DFT results

- alpha-TeO₂, substitutional Bi impurity at the Te site (Bi_Te): r2SCAN Bader charge of the Bi atom (defect charge +1) 2.07 e, Bader charge of the Bi atom (defect charge -1) 2.02 e